First-principles data

At the rev-vdW-DF2 level, the reaction Ir(Me-amd)(CO)2* → Ir(CH3NC(CH3)NCH2)(CO)2* + H* on Ir(111) precovered with 11.2 Al per nm² (1.61 nm² cell, Me-amd: N,N'-dimethylacetamidinate) (remark: this method missed its lab check on clean surfaces' barriers; the surface itself rearranges; an adsorbed state may be short-lived; the barrier may be far too high, as the path may not begin at the reactant's lowest pose; the search may have missed a lower arrangement of the layer; only an estimate, as no saddle converged) shows an energy barrier for the surface reaction from the adsorbed initial state of 1.43 eV.
According to rev-vdW-DF2, the reaction CH4* → CH3* + H* on Ni/Si-terminated NiSi(111) precovered with 5.2 CH3 per nm² (1.16 nm² cell) (remark: this method missed its lab check on clean surfaces' barriers) has an energy barrier for the surface reaction from the adsorbed initial state of 1.66 eV, an ETS − E(separately adsorbed products) of 0.72 eV, a transition-state energy relative to the gas-phase reactant of 1.49 eV and a transition-state destabilization relative to the clean surface, both energies referenced to the gas (positive = less stable) of 0.45 eV.
At the optB88-vdW//rev-vdW-DF2 level, the reaction Rh(EtCp)(chd)* → Rh(chd)* + (EtCp)* on Rh(111) precovered with 1.3 (EtCp) per nm² (1.57 nm² cell, chd: 1,3-cyclohexadiene) (remark: the same calculation in rev-vdW-DF2 missed its lab check on clean surfaces' barriers; the path may rise further; only an estimate, as no saddle converged) shows an energy barrier for the surface reaction from the adsorbed initial state of 0.56 eV.
At the RPBE//rev-vdW-DF2 level, the reaction Hf(NH3)CpCl3* → Hf(NH2)CpCl3* + H* on Hf/N-terminated HfN(100) (remark: an adsorbate's ring lies on the surface, and has nearly left its metal; the barrier may be far too high, as the path may not begin at the reactant's lowest pose) shows an energy barrier for the surface reaction from the adsorbed initial state of 1.62 eV.
At the RPBE//rev-vdW-DF2 level, the reaction PtI* → Pt* + I* on Pt(111) shows an energy barrier for the surface reaction from the adsorbed initial state of 0.48 eV.
According to r2SCAN+rVV10//rev-vdW-DF2, the reaction CHNH* → HCN* + H* on Al/Ru-terminated RuAl(110) (remark: the same calculation in rev-vdW-DF2 missed its lab check; the slab's lower magnetic state isn't used) has an energy barrier for the surface reaction from the adsorbed initial state of 1.25 eV.
According to rev-vdW-DF2, the reaction Sc(CH3NCH2)(N(CH3)2)* → Sc(N(CH3)2)* + CH3NCH2* on Sc/Si-terminated ScSi(010) (axes c < a < b) (remark: this method missed its lab check) has an energy barrier for the surface reaction from the adsorbed initial state of 2.06 eV.
At the optB88-vdW//rev-vdW-DF2 level, the reaction Al(Me-amd)I2* → AlI2* + Me-amd* on Al/Cu-terminated η2-CuAl(001) (axes b < c < a) (Me-amd: N,N'-dimethylacetamidinate) (remark: the same calculation in rev-vdW-DF2 missed its lab check) shows an energy barrier for the surface reaction from the adsorbed initial state of 0.64 eV and a transition-state energy relative to the gas-phase reactant of -2.29 eV.
At the r2SCAN+rVV10//rev-vdW-DF2 level, the reaction SiH2Cl2* → SiH2Cl* + Cl* on Ru/Si-terminated CsCl-type RuSi(110) precovered with 16.5 Ru per nm² (0.97 nm² cell) (remark: the same calculation in rev-vdW-DF2 missed its lab check on clean surfaces' barriers; the program warned about an electronic state; an adsorbed state may be short-lived; it may split as it lands; the surface itself rearranges; a lower path, on which other bonds change too, may exist; the path may rise further; only an estimate, as no saddle converged) shows an energy barrier for the surface reaction from the adsorbed initial state of 0.60 eV.
At the optB88-vdW//rev-vdW-DF2 level, cleavage of hydrogen from surface-bound HCHO, with HCO and H both staying adsorbed, on Ni2Al3(10-11) terminated by aluminum (remark: the same calculation in rev-vdW-DF2 missed its lab check; the barrier may be too low, as DFT didn't follow the whole path) shows an energy barrier for the surface reaction from the adsorbed initial state of 0.88 eV and a transition-state energy relative to the gas-phase reactant of -1.81 eV.
At the r2SCAN+rVV10//rev-vdW-DF2 level, the elementary step SiH3CH3* → CH3* + SiH3* on the Si-terminated tetragonal WSi2(112) slab bearing 16.9 F per nm² (1.24 nm² surface supercell) (remark: the same calculation in rev-vdW-DF2 missed its lab check on clean surfaces' barriers; the surface itself rearranges; the layer rearranges into a lower form than its reference; the layer has a lower arrangement that the search missed; the barrier may be too high, as the path starts above the reactants' lowest state; counts from the reactant's rearranged layer; the top may be too high, as its layer is in a higher form than the reactant's; may include a further rebuilding of the surface; only an estimate, as no saddle converged) shows an energy barrier for the surface reaction from the adsorbed initial state of 6.04 eV.
At the rev-vdW-DF2 level, the reaction MoCp(CO)2(NO)* → MoCp(CO)(NO)* + CO* on Mo(321) precovered with 6.6 CO per nm² (1.67 nm² surface supercell) (remark: this method missed its lab check on clean surfaces' barriers; the saddle has no imaginary mode on a rigid slab) shows an energy barrier for the surface reaction from the adsorbed initial state of 0.42 eV, a transition-state energy relative to the gas-phase reactant of -4.57 eV and a transition-state destabilization relative to the clean surface, both energies referenced to the gas (positive = less stable) of 1.25 eV.
At the optB88-vdW//rev-vdW-DF2 level, N2H4* dissociation to 2 NH2* on the Ru(0001) surface covered with 2.9 PF3 per nm² (1.02 nm² surface supercell) (remark: the same calculation in rev-vdW-DF2 missed its lab check on clean surfaces' barriers) shows an energy barrier for the surface reaction from the adsorbed initial state of 0.40 eV, an ETS − E(separately adsorbed products) of 1.91 eV and a transition-state destabilization relative to the clean surface, both energies referenced to the gas (positive = less stable) of -0.20 eV.
According to r2SCAN+rVV10//rev-vdW-DF2, breakdown of SiCl3CH3 already adsorbed on cobalt (0001) into CH3* and SiCl3* (remark: the same calculation in rev-vdW-DF2 missed its lab check; the path may rise further; only an estimate, as no saddle converged; further bonds break past the saddle) has an energy barrier for the surface reaction from the adsorbed initial state of 1.03 eV and a transition-state energy relative to the gas-phase reactant of 0.44 eV.
According to r2SCAN+rVV10//rev-vdW-DF2, the reaction Sc(N(CH3)2)3* → Sc(CH3NCH2)(N(CH3)2)2* + H* on Al/Sc-terminated Al3Sc(111) precovered with 3.4 CH3CH(CH2)CH3 per nm² (2.03 nm² surface supercell) (remark: the same calculation in rev-vdW-DF2 missed its lab check on clean surfaces' barriers) has an energy barrier for the surface reaction from the adsorbed initial state of 1.26 eV and a transition-state energy relative to the gas-phase reactant of 0.38 eV.
According to optB88-vdW//rev-vdW-DF2, adsorbed AlH2 → adsorbed AlH + adsorbed H on θ-CuAl2(101) with Al/Cu termination (remark: the same calculation in rev-vdW-DF2 missed its lab check) has an energy barrier for the surface reaction from the adsorbed initial state of 0.40 eV.
According to rev-vdW-DF2, the surface reaction N2* → 2 N* over the Si-terminated (110) plane of Mo5Si3 (remark: this method missed its lab check) has an energy barrier for the surface reaction from the adsorbed initial state of 1.27 eV and a transition-state energy relative to the gas-phase reactant of 0.78 eV.
At the rev-vdW-DF2 level, SiH2Cl2* dissociation to SiHCl2* + H* over Si-precovered, Si-terminated NiSi2(111) (15.6 adatoms/nm²) (1.15 nm² surface supercell) (remark: this method missed its lab check on clean surfaces' barriers) shows an energy barrier for the surface reaction from the adsorbed initial state of 0.71 eV, a transition-state energy relative to the gas-phase reactant of 0.40 eV and a transition-state destabilization relative to the clean surface, both energies referenced to the gas (positive = less stable) of 0.25 eV.
At the r2SCAN+rVV10//rev-vdW-DF2 level, CH3CH(CH3)NCHCH3(a) → CH3CH(CH3)NCCH3(a) + H(a) on CoSi2(110)-Co/Si (remark: the same calculation in rev-vdW-DF2 missed its lab check) shows an energy barrier for the surface reaction from the adsorbed initial state of 0.44 eV and a transition-state energy relative to the gas-phase reactant of -1.44 eV.
According to rev-vdW-DF2, the reaction SiClCH3* → CH3* + SiCl* on Si-terminated HfSi(210) (axes b < c < a) (remark: this method missed its lab check) has an energy barrier for the surface reaction from the adsorbed initial state of 1.22 eV.
According to RPBE//rev-vdW-DF2, the reaction Ni(CH2CHCH2)(Cp)* → Ni(cyclo[CCHCHCHCH])(CH2CHCH2)* + H* on Ni-terminated δ-Ni2Si(100) (axes b < a < c) precovered with 13.4 Si per nm² (1.05 nm² surface supercell) (remark: the surface itself rearranges; DFT didn't follow the whole path) has an energy barrier for the surface reaction from the adsorbed initial state of 1.25 eV and a transition-state energy relative to the gas-phase reactant of 0.28 eV.
At the optB88-vdW//rev-vdW-DF2 level, RhCl(CO)2* → Rh(CO)2* + Cl* on Rh-precovered Al/Rh-terminated RhAl(110) (15.8 Rh/nm²) (1.01 nm² surface supercell) (remark: the same calculation in rev-vdW-DF2 missed its lab check on clean surfaces' barriers; the surface itself rearranges) shows an energy barrier for the surface reaction from the adsorbed initial state of 0.12 eV.
According to rev-vdW-DF2, the dissociation of adsorbed Si3H8 into adsorbed SiH3SiH2 and SiH3 on the Co/Si-terminated CoSi(100) surface bearing 4.3 PF3 per nm² (1.17 nm² surface supercell) (remark: this method missed its lab check on clean surfaces' barriers; only an estimate, as no saddle converged) has an energy barrier for the surface reaction from the adsorbed initial state of 1.36 eV, an ETS − E(separately adsorbed products) of 2.03 eV, a transition-state energy relative to the gas-phase reactant of 0.18 eV and a transition-state destabilization relative to the clean surface, both energies referenced to the gas (positive = less stable) of 3.26 eV.
At the RPBE//rev-vdW-DF2 level, AlH3F* → AlH3* + F* on the Al-terminated D0₂₃ ZrAl3(110) surface shows an energy barrier for the surface reaction from the adsorbed initial state of 0.07 eV.
At the rev-vdW-DF2 level, the decomposition of MoO2Br2* to MoO2Br* + Br* over silicon-terminated tetragonal MoSi2(112) with preadsorbed hydrogen (7.3 atoms/nm²) (1.24 nm² surface supercell) (remark: this method missed its lab check on clean surfaces' barriers; the surface itself rearranges; the layer rearranges into a higher form than its reference, and a lower one may exist; the saddle has no imaginary mode on a rigid slab) shows an energy barrier for the surface reaction from the adsorbed initial state of 0.85 eV.
According to rev-vdW-DF2, the reaction CH3CHCH2* → CH3CCH2* + H* on Si/Ti-terminated Ti5Si3(0001) (remark: this method missed its lab check; the program warned about an electronic state) has an energy barrier for the surface reaction from the adsorbed initial state of 0.64 eV and a transition-state energy relative to the gas-phase reactant of -1.23 eV.
According to rev-vdW-DF2, AlH(CH3)2* → AlH(CH3)* + CH3* over IrAl(110) terminated by Al and Ir, CH3 precoverage 7.8 nm⁻² (1.02 nm² surface supercell) (remark: this method missed its lab check on clean surfaces' barriers; an adsorbed state may be short-lived; the saddle has no imaginary mode on a rigid slab; the surface itself rearranges; the layer rearranges into a higher form than its reference, and a lower one may exist) has an energy barrier for the surface reaction from the adsorbed initial state of 1.68 eV.
According to rev-vdW-DF2, the reaction Rh(CO)* → Rh* + CO* on Si-terminated MnP-type RhSi(011) (axes b < a < c) precovered with 2.5 Cl per nm² (1.58 nm² surface supercell) (remark: this method missed its lab check on clean surfaces' barriers) has an energy barrier for the surface reaction from the adsorbed initial state of 1.42 eV, an ETS − E(separately adsorbed products) of 0.69 eV and a transition-state destabilization relative to the clean surface, both energies referenced to the gas (positive = less stable) of 0.11 eV.
According to rev-vdW-DF2, the reaction TaI5* → TaI4* + I* on Si-terminated TaSi2(10-12) precovered with 6.5 I per nm² (1.53 nm² surface supercell) (remark: this method missed its lab check on clean surfaces' barriers; the surface itself rearranges; an adsorbed state may be short-lived; it may split as it lands; the search may have missed a lower arrangement of the layer; the barrier may be too low, as DFT didn't follow the whole path) has an energy barrier for the surface reaction from the adsorbed initial state of 1.22 eV.
At the RPBE//rev-vdW-DF2 level, the reaction CH2C(CH2)NCHCHN* → CH2C(CH2)N* + CHCHN* on Al-terminated NiAl(100) shows an energy barrier for the surface reaction from the adsorbed initial state of 1.26 eV.